HSE06 predicts that the complex formed by N replacing O and an O vacancy (NO–VO) in tetragonal GeO₂ (q = 0, S = 1/2, approximately C_2v symmetry) (remark: this charge is never the stable one) has a net spin on all the Ge atoms of 0.55 electrons, a net spin on all the N atoms of 0.07 electrons and a net spin on all the O atoms of 0.37 electrons.